Calculated properties

With r²SCAN, we obtain for NaV$_4$O$_8$ (I$\bar{4}$) a mean atomic volume of 11.0 Å³/atom.